1. monoclinic Ge₂Mg₂Pt (C2/m, No. 12): DFT (r2SCAN) enthalpy of formation -0.48 eV per atom
2. trigonal Cs₂IrO₆Pd (P3̄m1, No. 164): DFT (r2SCAN) enthalpy of formation -1.04 eV per atom
3. Li4Pd3PtO8 (C2/m): DFT (r2SCAN) enthalpy of formation -1.19 eV per atom
4. rhombohedral At₂FrRb (R3̄m, No. 166): r2SCAN+rVV10 enthalpy of formation -1.50 eV per atom